First-principles data

When Ta(CH3)2 adsorbed on Al-terminated Al3Ta(110) precovered with 17.9 Ta per nm² (1.4 nm² of surface per periodic cell) is calculated with rev-vdW-DF2 (remark: the surface itself rearranges; the layer rearranges into a lower form than its reference; an adsorbed state may be short-lived), the shortest bond from adsorbate Ta to surface Ta is 2.66 Å, the minimum bond length from adsorbed-species carbon to surface tantalum is 2.31 Å, the longest intra-adsorbate Ta-C bond length is 2.39 Å and the longest intra-adsorbate C-H bond length is 1.12 Å.